Computed values

At the HSE06 (relaxed in HSE06) level, an O vacancy in amorphous In-Ga-Zn oxide (In:Ga:Zn = 3:1:1) (Fermi level at the conduction band minimum, against ½O2) (remark: a learned potential made the glass; not checked against measurements) shows a SD over samples of E_f,min + E_m,LR, q = +2 of 0.31 eV.
At the HISS level, hydrogen interstitial (H_i) in a-In-Ga-Zn-O with In:Ga:Zn = 1:3:2 (E_F at the CBM, referenced to ½H2) (remark: a learned potential made the glass; the activation energy is too high, to judge by measurements) shows a SD over samples of E_f,min + E_m,LR, q = +1 of 0.04 eV.
According to HISS, interstitial H in amorphous In-Ga oxide (In:Ga = 2:1) (Fermi level at the conduction band minimum, against ½H2) (remark: a learned potential made the glass; the activation energy is too high, to judge by measurements) has a SD over samples of E_f,min + E_m,LR, q = +1 of 0.09 eV.
According to HSE06 (relaxed in HSE06), hydrogen interstitial (H_i) in amorphous In-W oxide with In:W = 14:1 (E_F at the CBM, referenced to ½H2) (remark: a learned potential made the glass; the activation energy is too high, to judge by measurements on In-Ga-Zn oxides) has a SD over samples of E_f,min + E_m,LR, q = +1 of 0.11 eV.